First-principles data

an AgInGeO4(100) slab (space group I-4, #82) (10.8 Å film) was studied in r²SCAN, where its electron affinity χ equals 6.12 eV.

Within r2SCAN+SOC, a CdC4N2H4Cl2(100) slab (space group C2/m, #12) (5.8 Å film) is found to have an electron affinity χ of 4.10 eV.

Within HSE, a RbMoPO5Cl(100) slab (space group P4/nmm, #129) (12.9 Å film) is found to have an electron affinity χ of 4.07 eV.

Within GGA-PBEsol, the (100) surface of ZrS2 (space group P21/m) (4.8 Å film) is found to have an electron affinity χ of 5.11 eV.

Within r²SCAN, a Li2MgTiO4(100) slab (space group I-4m2, #119) (4.0 Å film) is found to have an electron affinity χ of 1.93 eV.

Within r²SCAN, the (11-20) surface of K2AgCoH6 (space group P-3m1) (11.2 Å film) is found to have an electron affinity χ of 1.96 eV.

Within GGA-PBEsol, a Fr2KAlCl6(110) slab (space group Fm-3m, #225) (11.2 Å film) is found to have an electron affinity χ of 2.31 eV.

Within HSEsol, the (100) surface of Mg2HgZn2Se5 (space group I-4m2) (8.3 Å film) is found to have an electron affinity χ of 3.92 eV.

Within HSE, an AmCl3(0001) slab (space group P6_3/m, #176) (4.1 Å film) (remark: doubtful) is found to have an electron affinity χ of 5.32 eV.

Within r2SCAN+rVV10, a CrMnSb2O8(010) slab (space group Cmmm, #65) (9.9 Å film) (remark: not the ground state) is found to have an electron affinity χ of 6.11 eV.

Within vdW-DF2, the (11-20) surface of In3AlN3P (space group P3m1) (3.5 Å film) is found to have an electron affinity χ of 3.77 eV.

Within LDA, a ReO3-type CaZrF6(001) slab (12.8 Å film) is found to have an electron affinity χ of 2.81 eV.

Within rMS-RPBEl, a CsNaPH(11-20) slab (space group P3m1, #156) (10.2 Å film) is found to have an electron affinity χ of 1.37 eV.

a FrK2H3(11-20) slab (space group P-3m1, #164) (6.2 Å film) was studied in HSE, where its electron affinity χ equals 0.93 eV.

Within r2SCAN+rVV10, a SrZnOTe(100) slab (space group Cmc2_1, #36) (6.4 Å film) is found to have an electron affinity χ of 2.47 eV.

A sheet of NiSe2 was studied in HSE, where its electron affinity χ equals 4.72 eV.

The (010) surface of Sc2SbBi (space group Pbcm) (3.6 Å film) was studied in HSE, where its electron affinity χ equals 4.51 eV.

Within HSEsol+SOC, Ga_In (site 1 of 4) in a sheet of In4Se3S (6.25% Ga) (remark: doubtful) is found to have an electron affinity χ of 4.26 eV.

Within HSE, a BaVSn2F8(010) slab (space group P-1, #2) (16.5 Å film) is found to have an electron affinity χ of 2.20 eV.

Within GGA-PBEsol, a RbCuO2(100) slab (space group C2/c, #15) (9.6 Å film) is found to have an electron affinity χ of 4.70 eV.

a PbSn4S5(100) slab (space group I4, #79) (18.3 Å film) was studied in LDA, where its electron affinity χ equals 3.78 eV.

Within HSE, a Pb2HgS2I2(010) slab (space group C2/m, #12) (8.9 Å film) is found to have an electron affinity χ of 3.17 eV.

Within AM05, a CsIF6(11-20) slab (space group R-3, #148) (8.1 Å film) is found to have an electron affinity χ of 3.31 eV.

Within r²SCAN, a BaHOBr(010) slab (space group Pnma, #62) (8.6 Å film) is found to have an electron affinity χ of 1.59 eV.

Within r2SCAN+rVV10, a Ga4Se3Te3(010) slab (space group Cm, #8) (4.0 Å film) is found to have an electron affinity χ of 3.84 eV.

Within GGA-PBEsol, a SrIrGaO6(11-20) slab (space group P312, #149) (10.3 Å film) is found to have an electron affinity χ of 5.80 eV.

a HgZn4S2Te3(11-20) slab (space group R3m, #160) (8.3 Å film) was studied in HSE, where its electron affinity χ equals 3.57 eV.

a ZrPbO4(100) slab (space group I4_1md, #109) (10.4 Å film) was studied in r²SCAN, where its electron affinity χ equals 6.51 eV.

Within GGA-PBEsol, the (101) surface of NiAlNO (space group P4/nmm) (9.4 Å film) is found to have an electron affinity χ of 4.30 eV.

Within HSE, a BaZnO2(100) slab (space group Pnma, #62) (14.9 Å film) is found to have an electron affinity χ of 1.46 eV.

a KPbF2Br(100) slab (space group Cmcm, #63) (11.9 Å film) was studied in HSE, where its electron affinity χ equals 1.95 eV.

Within GGA-PBEsol, a CaZnSbH(11-20) slab (space group R3m, #160) (6.4 Å film) is found to have an electron affinity χ of 3.45 eV.